We ran r²SCAN+rVV10 on LiVMoO6 (P21/m) and found that its mean atomic volume is 11.5 Å³/atom.
When Ba5BiGe5KO21Zn3 (P21) is calculated with r2SCAN, the mean atomic volume is 16.6 Å³/atom.
We ran r2SCAN on GaGeIrNiSr (P4/nmm) and found that its mean atomic volume is 18.2 Å³/atom.
We ran r2SCAN on ordered Mg0.25Cd0.25Zn0.5S (I-4) and found that its mean atomic volume is 21.7 Å³/atom.